Computed values

- Ga4PAsSb2 (Pmm2), ε_[010] = +0.75%, uniaxial: vdW-DF3-opt2 volume 25.4 Å³ per atom
- PbCdSn2Se4 (C2/m), under biaxial strain of +1.5% in the (010) plane: r2SCAN+rVV10 calculated band gap 0.45 eV
- LiMgSb (P6_3mc): r²SCAN formation energy -0.63 eV per atom
- Ga3Al2N4P (R3m), under biaxial strain of +1% in the (10-10) plane: PET-OMAD-S (machine-learned potential) (remark: without LO-TO splitting) highest zone-center phonon frequency 725 cm⁻¹
- AgNCO (Cmcm), under biaxial strain of +2% in the (100) plane: DFT-LDA (remark: doubtful: it relaxed to a cell whose proportions differ from the given one's by over 8%) lowest optical phonon at the zone centre (negative if imaginary) 23.54 cm⁻¹
- Y2O2Te (I4/mmm), under 10 GPa: PET-MAD-S 1.6 (machine-learned potential) volume 17.3 Å³ per atom
- TaNiGe (P-62m): r²SCAN lattice constant a 6.261 Å, lattice constant c 3.727 Å, density 12.29 g/cm³, mean distance to the nearest neighbour 2.475 Å
- In5AlP4Sb2 (P3m1): r²SCAN formation energy -0.30 eV per atom